Calculated properties

With GGA-PBE, we obtain for ordered In$_{0.5}$Al$_{1.5}$O$_{3}$ (#146) (+2.4% biaxial strain in the (0001) plane) an electron effective mass m* of 0.33 m₀. With GGA-PBEsol, we obtain for a sheet of Ga6TeSe2S3 (+1.6% uniaxial strain along a shortest lattice vector, other dimensions held) an electron effective mass m* of 0.18 m₀. With revTPSS, we obtain for Pb$_{3}$HgSeTe$_{3}$ (#160) an electron effective mass m* of 0.46 m₀. With LDA, we obtain for bismuth titanate (Bi$_{4}$Ti$_{3}$O$_{12}$) (#12) (-0.8% biaxial strain in the (001) plane) an electron effective mass m* of 0.41 m₀. With GGA-PBEsol, we obtain for SiGeP$_{2}$O (#4) (+1.5% biaxial strain in the (010) plane) an electron effective mass m* of 0.40 m₀. With r²SCAN, we obtain for MgHgH$_{3}$F (#38) an electron effective mass m* of 0.34 m₀. Calculations on a nanosheet of ordered SnS$_{1.5}$Se$_{0.5}$ with GGA-PBEsol yield an electron effective mass m* of 0.35 m₀. Calculations on HfZrGe2O8 (I-4) (+1.6% biaxial strain in the (001) plane, other dimensions held) with revTPSS yield an electron effective mass m* of 0.76 m₀. With GGA-PBEsol, we obtain for KBaTiNbO$_{6}$ (#216) an electron effective mass m* of 0.47 m₀. With optB88-vdW, we obtain for MgGeNP (#156) an electron effective mass m* of 0.31 m₀. With LDA, we obtain for In2Si2O7 (C2/m) an electron effective mass m* of 0.36 m₀. With GGA-PBE, we obtain for ordered SnSe$_{1.25}$S$_{0.75}$ (#8) (+1% uniaxial strain along [100], other dimensions held) an electron effective mass m* of 0.37 m₀. With GGA-PBE, we obtain for Sc$_{2}$GeSiO$_{7}$ (#8) (+4.5% shear strain between [010] and [001]) an electron effective mass m* of 2.42 m₀. Calculations on orthorhombic tridymite (silicon dioxide) (#20) (+1.5% uniaxial strain along [010]) with GLLB-SC yield an electron effective mass m* of 0.59 m₀. In experiments on SiO2 (amorphous), the electron mass is 0.5 m_e (film, tunnelling effective mass, thermally grown thin oxide, Fowler-Nordheim tunnelling). Calculations on cadmium tungsten molybdenum oxide (Cd$_{2}$WMoO$_{8}$) (#3) (+2.4% uniaxial strain along [001], other dimensions held) with GGA-PBE (remark: doubtful: the k-points may have missed a band edge, or a crossing of bands) yield an electron effective mass m* of 1.52 m₀. Calculations on lanthanum scandium aluminum oxide (La$_{2}$ScAlO$_{6}$) (#87) with GGA-PBEsol yield an electron effective mass m* of 0.67 m₀.